According to r²SCAN, tetragonal GeTiZr [P4/nmm, No. 129] has a shear modulus of 78.3 GPa, a Young's modulus of 197 GPa, a Poisson ratio of 0.25, a density of 6.43 g/cm³, a hydrostatic bulk modulus of 133 GPa and a universal anisotropy index of 1.2. According to r²SCAN, Nb2V3Mo [R-3m] has a shear modulus of 71.0 GPa, a Young's modulus of 191 GPa, a Poisson ratio of 0.35, a density of 7.71 g/cm³, a hydrostatic bulk modulus of 207 GPa and a universal anisotropy index of 0.05. At the r²SCAN level, orthorhombic BaF5Ga [P2_12_12_1, No. 19] shows a shear modulus of 26.1 GPa, a Young's modulus of 66.0 GPa, a Poisson ratio of 0.26, a density of 5.14 g/cm³, a hydrostatic bulk modulus of 43.5 GPa and a universal anisotropy index of 1.2. At the r²SCAN level, SrCaPd [P21/c] shows a shear modulus of 13.4 GPa, a Young's modulus of 34.5 GPa, a Poisson ratio of 0.29, a density of 4.08 g/cm³, a hydrostatic bulk modulus of 25.2 GPa and a universal anisotropy index of 0.86. According to r²SCAN, Ir2Zn5 [C2/c] has a shear modulus of 48.8 GPa, a Young's modulus of 130 GPa, a Poisson ratio of 0.33, a density of 12.1 g/cm³, a hydrostatic bulk modulus of 123 GPa and a universal anisotropy index of 0.74. According to r²SCAN, SrMn2Si2 [I4/mmm] has a shear modulus of 60.3 GPa, a Young's modulus of 139 GPa, a Poisson ratio of 0.16, a density of 4.43 g/cm³, a hydrostatic bulk modulus of 67.3 GPa and a universal anisotropy index of 0.11. At the r2SCAN+rVV10 level, monoclinic As2PTe3Y6 [C2/m, No. 12] shows a shear modulus of 48.7 GPa, a Young's modulus of 120 GPa, a Poisson ratio of 0.24, a density of 5.76 g/cm³, a hydrostatic bulk modulus of 75.8 GPa and a universal anisotropy index of 0.86. According to r²SCAN, tetragonal BaCu2Sr2 [P4/mbm, No. 127] has a shear modulus of 12.1 GPa, a Young's modulus of 30.5 GPa, a Poisson ratio of 0.26, a density of 4.41 g/cm³, a hydrostatic bulk modulus of 21.4 GPa and a universal anisotropy index of 0.07. According to r²SCAN, triclinic GeNi8Si7 [P-1, No. 2] has a shear modulus of 86.8 GPa, a Young's modulus of 224 GPa, a Poisson ratio of 0.29, a density of 6.35 g/cm³, a hydrostatic bulk modulus of 175 GPa and a universal anisotropy index of 1.8. At the r²SCAN level, rhombohedral CaCu5In [R-3m, No. 166] shows a shear modulus of 35.8 GPa, a Young's modulus of 95.8 GPa, a Poisson ratio of 0.34, a density of 7.25 g/cm³, a hydrostatic bulk modulus of 97.5 GPa and a universal anisotropy index of 0.22. At the r²SCAN level, Pd9AuGa2 [P4/mmm] shows a shear modulus of 39.7 GPa, a Young's modulus of 111 GPa, a Poisson ratio of 0.40, a density of 12 g/cm³, a hydrostatic bulk modulus of 177 GPa and a universal anisotropy index of 2.2. According to r2SCAN+rVV10, monoclinic K2Se4SnZr [P2/m, No. 10] has a shear modulus of 26.3 GPa, a Young's modulus of 64.9 GPa, a Poisson ratio of 0.23, a density of 4.51 g/cm³, a hydrostatic bulk modulus of 40.2 GPa and a universal anisotropy index of 0.81. At the r²SCAN level, monoclinic CoLa4Rh [C2/m, No. 12] shows a shear modulus of 10.2 GPa, a Young's modulus of 26.9 GPa, a Poisson ratio of 0.32, a density of 6.41 g/cm³, a hydrostatic bulk modulus of 19.0 GPa and a universal anisotropy index of 2.8. According to r²SCAN, monoclinic Al4Cu2La3 [C2/m, No. 12] has a shear modulus of 24.6 GPa, a Young's modulus of 64.9 GPa, a Poisson ratio of 0.32, a density of 5.20 g/cm³, a hydrostatic bulk modulus of 57.4 GPa and a universal anisotropy index of 2.8. At the r²SCAN level, rhombohedral NP3Se4Y8 [R-3m, No. 166] shows a shear modulus of 61.5 GPa, a Young's modulus of 150 GPa, a Poisson ratio of 0.22, a density of 5.26 g/cm³, a hydrostatic bulk modulus of 90.8 GPa and a universal anisotropy index of 0.49. According to r²SCAN, orthorhombic Ca2HfS4 [Pbam, No. 55] has a shear modulus of 33.6 GPa, a Young's modulus of 85.7 GPa, a Poisson ratio of 0.28, a density of 4.05 g/cm³, a hydrostatic bulk modulus of 63.1 GPa and a universal anisotropy index of 0.46. According to r²SCAN, hexagonal Ge3In6La7Ni5 [P-6, No. 174] has a shear modulus of 33.9 GPa, a Young's modulus of 88.2 GPa, a Poisson ratio of 0.30, a density of 7.40 g/cm³, a hydrostatic bulk modulus of 73.9 GPa and a universal anisotropy index of 0.24. According to r²SCAN, rhombohedral HfN8Sc4Zr3 [R-3m, No. 166] has a shear modulus of 176 GPa, a Young's modulus of 425 GPa, a Poisson ratio of 0.20, a density of 6.63 g/cm³, a hydrostatic bulk modulus of 238 GPa and a universal anisotropy index of 0.02. According to r²SCAN, monoclinic AlAuSr2 [P2_1/m, No. 11] has a shear modulus of 13.0 GPa, a Young's modulus of 34.6 GPa, a Poisson ratio of 0.34, a density of 5.23 g/cm³, a hydrostatic bulk modulus of 34.8 GPa and a universal anisotropy index of 0.44. According to r²SCAN, tetragonal AuRu2Sc3 [P4/mmm, No. 123] has a shear modulus of 61.7 GPa, a Young's modulus of 161 GPa, a Poisson ratio of 0.31, a density of 8.58 g/cm³, a hydrostatic bulk modulus of 139 GPa and a universal anisotropy index of 0.17. According to r²SCAN, Ni7Sn3 [C2/m] has a shear modulus of 60.2 GPa, a Young's modulus of 162 GPa, a Poisson ratio of 0.34, a density of 9.67 g/cm³, a hydrostatic bulk modulus of 171 GPa and a universal anisotropy index of 0.83. At the r²SCAN level, cubic CmPd3 [Pm-3m, No. 221] shows a shear modulus of 55.4 GPa, a Young's modulus of 146 GPa, a Poisson ratio of 0.32, a density of 13.3 g/cm³, a hydrostatic bulk modulus of 134 GPa and a universal anisotropy index of 0.21. According to r2SCAN+U, tetragonal Cr2O6Re [P4_2/mnm, No. 136] has a shear modulus of 121 GPa, a Young's modulus of 310 GPa, a Poisson ratio of 0.28, a density of 6.94 g/cm³, a hydrostatic bulk modulus of 235 GPa and a universal anisotropy index of 1.4. At the r²SCAN level, cubic C6Cs2FeN6Yb [Fm-3m, No. 225] shows a shear modulus of 17.0 GPa, a Young's modulus of 45.7 GPa, a Poisson ratio of 0.34, a density of 3.41 g/cm³, a hydrostatic bulk modulus of 48.4 GPa and a universal anisotropy index of 16. At the r²SCAN level, tetragonal As3GaHf2 [P-4m2, No. 115] shows a shear modulus of 66.4 GPa, a Young's modulus of 168 GPa, a Poisson ratio of 0.27, a density of 9.74 g/cm³, a hydrostatic bulk modulus of 119 GPa and a universal anisotropy index of 0.79. According to r²SCAN, Hf3Se4 [P63/m] has a shear modulus of 39.4 GPa, a Young's modulus of 99.1 GPa, a Poisson ratio of 0.26, a density of 8.30 g/cm³, a hydrostatic bulk modulus of 68.0 GPa and a universal anisotropy index of 0.44. At the r²SCAN level, Y4Rh5In [P4/mmm] shows a shear modulus of 38.2 GPa, a Young's modulus of 104 GPa, a Poisson ratio of 0.36, a density of 8.51 g/cm³, a hydrostatic bulk modulus of 124 GPa and a universal anisotropy index of 0.78. According to r²SCAN, orthorhombic As4Ba2Ni3 [Fmmm, No. 69] has a shear modulus of 17.0 GPa, a Young's modulus of 45.0 GPa, a Poisson ratio of 0.33, a density of 6.07 g/cm³, a hydrostatic bulk modulus of 40.0 GPa and a universal anisotropy index of 3.3. According to r2SCAN+rVV10, triclinic C22H18CdN8O8 [P-1, No. 2] has a shear modulus of 7.4 GPa, a Young's modulus of 19.9 GPa, a Poisson ratio of 0.33, a density of 1.93 g/cm³, a hydrostatic bulk modulus of 16.6 GPa and a universal anisotropy index of 6.0. At the r²SCAN level, orthorhombic IrLa2Mg4Pd [Amm2, No. 38] shows a shear modulus of 25.8 GPa, a Young's modulus of 67.7 GPa, a Poisson ratio of 0.31, a density of 6.00 g/cm³, a hydrostatic bulk modulus of 59.8 GPa and a universal anisotropy index of 1.5. At the r²SCAN level, triclinic Cd3H12Ir2 [P1, No. 1] shows a shear modulus of 15.1 GPa, a Young's modulus of 39.9 GPa, a Poisson ratio of 0.32, a density of 7.08 g/cm³, a hydrostatic bulk modulus of 30.8 GPa and a universal anisotropy index of 3.7. At the r²SCAN level, rhombohedral F6IrSc [R-3, No. 148] shows a shear modulus of 24.1 GPa, a Young's modulus of 54.6 GPa, a Poisson ratio of 0.13, a density of 5.41 g/cm³, a hydrostatic bulk modulus of 20.7 GPa and a universal anisotropy index of 5.6.